First-principles data

We ran PBEsol on rescaled r2SCAN geometries on an isolated 0.69 nm thick (100) slab of NbAs [I41md] (slab of 4 atomic layers, ordered O adlayer (2.4 atoms/nm²) on the top surface) (remark: not checked against measurements) and found that its adsorption energy per O atom (against ½ O2, negative if bound, without zero-point energy) is -5.33 eV.